First-principles data

When Gd on Hf's site in HfO2 (P42/nmc) (in the growth that favours it most, with chemical potentials relative to the elements of -8.06 eV for Gd and -9.07 eV for Hf) is calculated with r²SCAN with HSE06 band edges (remark: the guest's 4f shell is frozen; not checked against measurements), the formation energy with Fermi level at valence band top (charge -1) is 2.86 eV and the formation energy with Fermi level in mid gap is -0.32 eV.
When the reaction CH3CH(CH3)NCH* → CH3C(CH3)NCH* + H* on Si-terminated CoSi2(111) is calculated with r²SCAN+rVV10//rev-vdW-DF2 (remark: the same calculation in rev-vdW-DF2 missed its lab check), the activation barrier from the adsorbed reactant is 1.20 eV.
We ran rev-vdW-DF2 on Al in place of one Cu atom 3.5 Å below the Al-terminated θ-CuAl2(001) surface and found that its height of Al above the clean surface's top atoms is -3.42 Å, its displacement of Al from the lattice site is 0.05 Å, its distance from Al to the nearest Cu is 2.41 Å, its distance from Al to the nearest Al is 2.67 Å, its Bader charge of Al is 0.03 e and its largest displacement of a host atom is 0.14 Å.
When Cl-adsorbed NiSi(010) (10.6 atoms/nm² on the bare surface, Pnma setting with b shortest) (lateral cell area of 1.13 nm²) is calculated with r²SCAN+rVV10 (remark: a rebuilt layer, which a real surface needn't reach; the starting surface has a lower form), the work function is 5.38 eV and the change in work function from the unmodified surface is 0.60 eV.
We ran r²SCAN+rVV10 on an isolated Ir adatom on W(110) under 1.5% biaxial tensile strain and found that its distance to the nearest W atom (at its lowest site) is 2.44 Å, its height above the clean surface's outermost atom (at its lowest site) is 1.78 Å, its Bader charge (at its lowest site) is -0.91 e and its magnitude of its Hirshfeld spin moment (at its lowest site) is 0.00 μB.
We ran PBEsol on r²SCAN+rVV10 geometries on an M-phase (P21/c) Hf0.5Zr0.5O2 (111) film with 5 layers of metal ions and vacuum on both sides (alternating planes of hafnium and zirconium, uptake of 3 NH3 per 49 Å² cell on each face) (remark: not checked against measurements; sensitive to the arrangement of H) and found that its magnitude of the difference between its faces' vacuum levels is 0.57 eV.
When the dissociation of adsorbed SiN(CH3)2 into adsorbed N(CH3)2 and Si on Mo(321) is calculated with RPBE//rev-vdW-DF2 (remark: not checked against measurements), the reaction energy (each species adsorbed separately) is -0.87 eV.
When the H(i)-V(Al) complex in α-aluminum oxide (charge 0, spin 1, about C1 symmetry, nucleus: O with 4 Al at 1.86 to 2.05 Å, 4.7 Å from the atom with the most spin) is calculated with DD-PBE0 on HSE06 geometries (remark: the ground state is unsure), the isotropic ¹⁷O hyperfine coupling a is -16.8 MHz, the axial ¹⁷O hyperfine coupling b (A∥ = a + 2b) is -11.2 MHz, the quadrupole coupling eQVzz/h of ¹⁷O is 3.29 MHz and the net spin on the atom (in its Voronoi cell) is 0.127 electrons.
When SiF4 on the Si/Ti-terminated (0001) surface of Ti5Si3 is calculated with rev-vdW-DF2 (remark: this method missed its lab check on binding energies; the program warned about an electronic state), the harmonic free energy of adsorption at 10 Pa (200 °C) is -0.25 eV, the harmonic free energy of adsorption at 10 Pa (300 °C) is 0.00 eV and the harmonic free energy of adsorption at 10 Pa (400 °C) is 0.24 eV.
We ran BEEF-vdW on rescaled rev-vdW-DF2 geometries on Ag-doped stepped Ir(211) (one dopant atom on the Ir site 0.7 Å below the surface) (remark: the same calculation in rev-vdW-DF2 missed its lab check on pure metals) and found that its substitution energy (Ag taken from solid Ag, Ir returned to solid Ir) is 0.24 eV and its segregation energy (from the like site 4.6 Å deep, negative if this site is favored) is -1.41 eV.
When the reaction O-Hf(C5H5)(NMe2)2* + NH3 → O-Hf(NH2)(NMe2)2* + CpH (co-reactant's ligand exchange; following O-H* + HfCp(NMe2)3 → O-Hf(C5H5)(NMe2)2* + HNMe2; the grafted Hf is bonded to one O of the surface) on SiO2(101) surface (α-cristobalite) bearing 4.9 OH/nm² as single silanols (1.63 nm² slab cell) is calculated with transition-state theory on rev-vdW-DF2//r²SCAN+rVV10 (remark: r2SCAN+rVV10 missed its lab check on barriers; a barrierless path may exist; a higher saddle may lie on the way; the products lie above the transition state), the log10 of the rate constant of crossing the barrier in s⁻¹ (from the adsorbed state, 300 °C) is 1.5 and the log10 of the rate constant of crossing the barrier in s⁻¹ (from the adsorbed state, 400 °C) is 3.2.
When gaseous GeMe3F is calculated with PBE0-D3(BJ), the dipole moment is 2.69 D, the HOMO energy is -8.43 eV, the calculated HOMO-LUMO gap is 8.08 eV, the zero-point energy is 294.0 kJ/mol, the standard entropy at 298 K is 372 J/(mol K) and the harmonic wavenumber of the strongest infrared band is 845 cm-1.
We ran r²SCAN-D4//ωB97X-D3(BJ) on the gas-phase electron-impact dissociative ionization e + SiCl(NH3) → SiCl⁺ + NH3 + 2e (remark: not checked against measurements) and found that its thermochemical threshold energy at 0 K is 8.44 eV.
When a 5-atom Au cluster on bare θ-TaN(0001), ending in Ta (lowest form found, unreacted with the surface) is calculated with DFT (PBEsol) (remark: the same calculation in r2SCAN+rVV10 missed its lab check), the binding energy per atom against isolated adatoms (positive if bound) is 0.00 eV, the energy to detach one atom as an isolated adatom is 0.02 eV, the energy per atom relative to the bulk metal is -0.87 eV, the binding energy per atom against free atoms (positive if bound) is 4.60 eV and the energy to split into adsorbed clusters of 3 and 2 atoms is 0.03 eV.
When the gas-phase reaction ReI(CO)5 → Re(CO)5 + I is calculated with a collision-limit estimate on r²SCAN-D4//PBE0-D3(BJ) (remark: not checked against measurements), the log10 of an upper bound on the high-pressure rate constant in s⁻¹ (200 °C) is -9.7, the log10 of an upper bound on the high-pressure rate constant in s⁻¹ (300 °C) is -5.0 and the log10 of an upper bound on the high-pressure rate constant in s⁻¹ (400 °C) is -1.7.
When NaIrO3 (Cmcm) (r2SCAN structure, axes a < c < b) is calculated with LAK + Boltzmann transport with a constant mean free path (remark: the same calculation in r2SCAN missed its lab check; so anisotropic that a polycrystal's value can lie far from the mean; numerically unsure, as it hardly conducts in one direction), the apparent carrier density from the size of the mean Hall coefficient at 295 K is 2.44 ×10²² cm⁻³.
When the reaction SiH2CH3* → SiH2* + CH3* (decomposition of an adsorbed fragment; the group's CH3 moves to a surface Si atom that is three or more bonds from its site, and its Si atom bonds to a surface Ge atom that is two bonds from its site) at the two atoms of one dimer (Si-SiH2CH3 and Si-H) on otherwise adsorbate-free Si0.5Ge0.5(001) 2×1 surface, epitaxially strained to Si (−2.0%) (2.36 nm² slab cell) is calculated with transition-state theory on rev-vdW-DF2//r²SCAN+rVV10 (remark: r2SCAN+rVV10 missed its lab check on barriers; a state with two lone dangling bonds may have a lower, spin-polarized form; one random arrangement of the alloy), the log10 of the rate constant of crossing the barrier in s⁻¹ (from the start of the path, 400 °C) is 3.0, the log10 of the rate constant of crossing the barrier in s⁻¹ (from the start of the path, 600 °C) is 5.1, the log10 of the rate constant of crossing the barrier in s⁻¹ (from the start of the path, 800 °C) is 6.4 and the log10 of the rate constant of crossing the barrier in s⁻¹ (from the start of the path, 1000 °C) is 7.3.
We ran transition-state theory on r²SCAN+rVV10 on the reaction N-H* + HfCp(NMe2)3 → N-Hf(C5H5)(NMe2)2* + HNMe2 (HfCp(NMe2)3 = (cyclopentadienyl)tris(dimethylamido)hafnium) at a full inhibitor layer of butyltrihydroxysilane (bound by Si(nBu)(OH)3 + NH2* → SiC4H11O3* + NH3; 3.4 per nm²), less one molecule per cell, on amorphous Si3N4 with 4.3×10¹⁴ cm⁻² NH2 and 4.3×10¹⁴ cm⁻² NH (A = 1.16 nm², P = 10 Pa) (remark: not checked against measurements; an unconfirmed saddle; its edge-sharing tetrahedra may be unusually reactive; one patch of a glass that a learned potential made; the reference layer relaxed to a lower form; the slab has a lower form; with estimated vibrations) and found that its log10 of the prefactor of the reaction from the adsorbed state in s⁻¹ (250 °C) is 11.0 and its log10 of the rate constant of the reaction from the adsorbed state in s⁻¹ (250 °C) is -9.6.
We ran r²SCAN ΔSCF on r²SCAN+rVV10 geometries on a surface O atom (bonded to H, Ga and In; 0.1 Å below the adsorbate-free surface's top heavy atom) beside reacted HF (split into F (on In and Zn) and H (on O)) on clean a-InGaZnO4 slab (at a coverage of 0.86/nm²) (remark: its lab check passed, but had no case like this; one small patch, and a learned potential made the glass; other products may be lower) and found that its core-level O 1s binding energy (from the vacuum level of the adsorbate-free surface, calibrated to one measured line) is 538.76 eV, its core-level O 1s binding-energy shift (relative to the substrate's own line) is 2.72 eV, its initial-state part of the O 1s shift (relative to the substrate's own line) is 1.45 eV and its final-state (screening) part of the O 1s shift (relative to the substrate's own line) is 1.27 eV.
When the C(Si)-As(Si) complex in diamond cubic silicon (Fd-3m) (net spin moment: 0 μB for charge +1, 1 μB for charge 0) is calculated with DD-r²SCAN (remark: the pair isn't bound at some charges), the transition level above valence band (+1/0) is 0.50 eV and the transition level below conduction band (+1/0) is 0.65 eV.
When polar orthorhombic (Pca21) Hf0.5Zr0.5O2 with Gd on 6.25% of the cation sites and compensating vacancies on 1.56% of the O sites ((111) film at -1% biaxial strain, one quasi-random Hf15Zr15Gd2O63 cell, single domain, axis 1 the long one and 3 along the polarization as counted from fluorite) is calculated with DFT-LDA (remark: not checked against measurements), the piezoelectric constant e33 is -1.76 C/m², the piezoelectric constant e31 is -0.78 C/m², the piezoelectric constant e32 is -1.54 C/m², the piezoelectric constant e15 is -0.07 C/m² and the piezoelectric constant e24 is 0.76 C/m².
We ran DFT-LDA on vacancy-compensated HfO2:Al (space group Pca21, 6.25 at.% Al on a cation basis, 1.56% of O sites empty, dopants filling neighboring cation planes ⊥ c in turn) (fully relaxed Hf30Al2O63 supercell) and found that its mean static permittivity (at fixed strain) is 21.1, its static permittivity along the long axis a (at fixed strain) is 18.9, its static permittivity along b (at fixed strain) is 23.0 and its static permittivity along the polar axis c (at fixed strain) is 21.5.
When a Ge atom (bonded to 3 Rh of the surface) of reacted GeCl4 (split into Ge (on Rh) and 4 × Cl (on Rh)) on pristine rhodium (111) substrate (at a coverage of 1.01/nm²) is calculated with RPBE ΔSCF on r²SCAN+rVV10 geometries (remark: not checked against measurements; a 3p hole stands in for the 3d one; other products may be lower), the core-level Ge 3d5/2 binding-energy shift (relative to Ge bonded to 4 Cl in gaseous GeCl4, after adding the adsorbate-free surface's work function) is -5.62 eV.
When the gas-phase electron-impact dissociative ionization GaF(OH)2 + e⁻ → F⁺ + Ga(OH)2 + 2e⁻ is calculated with r²SCAN-D4//ωB97X-D3(BJ) (remark: not checked against measurements), the thermochemical threshold energy at 0 K is 22.75 eV.
When Ag on Ru's site in B2 RuAl (Pm-3m) is calculated with RPBE (remark: not checked against measurements), the relaxation volume is 4.1 Å³, the slope of the formation energy with tensile biaxial strain in the (001) plane is -52 meV/% and the slope of the formation energy with tensile strain under uniaxial stress along [100] is -18 meV/%.
When F interstitial in amorphous In-Ga-Zn-O (In:Ga:Zn = 1:4:1) (fluoride site at q = -1, bond lengths F–Ga 2.02 Å and F–In 2.11 Å, E_F at the CBM, referenced to ½F2) is calculated with r2SCAN meta-GGA (remark: a learned potential made the glass; not checked against measurements; one site in one model), the formation energy (charge -1) is -3.48 eV.
We ran HSE06 on r²SCAN geometries on an O atom (bonded to 2 Ga and 1 Zn at 1.79 to 2.05 Å) in amorphous Ga-Zn oxide (Ga:Zn = 5:1) (defect-free, quenched sample 2) (remark: such values missed their lab check; a learned potential made the glass) and found that its quadrupole coupling C_Q of ¹⁷O is 5.45 MHz.
When gaseous MoMe2 (name: dimethylmolybdenum) is calculated with ωB97X-D3(BJ), the zero-point energy is 1.868 eV.
When a-InGaZnO (In:Ga:Zn = 2:1:3) with one O atom replaced by F (threefold O site in the pristine host with Ga at 1.89 Å and In at 2.09 and 2.19 Å, E_F = E_C, ½F2 and ½O2 as references) is calculated with HISS (remark: a learned potential made the glass; not checked against measurements; one site in one model; may include the glass's own relaxation), the formation energy (charge -1) is 0.90 eV.
When the Sb–vacancy pair moving on the Si sublattice in 4H-silicon carbide (P6_3mc) (path: the lowest for long-range travel within one plane, charge +1) is calculated with DFT (PBEsol) (remark: a rival form or path lies close; the supercell may bias an open shell's anisotropy; not checked against measurements), the lowest principal value of the saddle's elastic dipole less the ground state's orientation average (positive if it expands the crystal) is 3.5 eV, the middle principal value of the saddle's elastic dipole less the ground state's orientation average (positive if it expands the crystal) is 8.8 eV and the highest principal value of the saddle's elastic dipole less the ground state's orientation average (positive if it expands the crystal) is 32.0 eV.
We ran r²SCAN+rVV10 on the reaction Si-N + NH3 → Si-NH2 + H-N of one molecule with one Si-N bond in SiOCN glass (H atomic fraction 11%, model stoichiometry Si40O40N18C10H14) (at a single typical bond 1.73 Å long, where the attacked Si has 2 Si–O, 1 Si–N and 1 Si–C bonds and the leaving N has 3 N–Si bonds, the reacting one at 116° and 118° to the others) (remark: this method missed its lab check on reaction energies; the glass is a bond-switching model; the attacked bond doesn't fully break) and found that its free energy of reaction (each gas at 1 bar, 25 °C) is 2.28 eV, its free energy of reaction (each gas at 1 bar, 400 °C) is 2.93 eV and its free energy of reaction (each gas at 1 bar, 900 °C) is 3.75 eV.
We ran r²SCAN+rVV10 on a surface Ti atom (bonded to 3 O, and to 2 O of the adsorbate; 0.6 Å above the adsorbate-free surface's top heavy atom) beside reacted O2 (turned into HO2 (with H from the slab, on Ti)) on O/TiN(111) (1 ML in bulk-continuation N sites, 1/3 of the O present as OH) (at a coverage of 1.08/nm²) (remark: an idealized termination; other products may be lower) and found that its shortest bond length Ti-O is 1.84 Å, its longest bond length Ti-O is 1.85 Å, its shortest bond length Ti-O (to the adsorbate) is 1.87 Å and its longest bond length Ti-O (to the adsorbate) is 2.17 Å.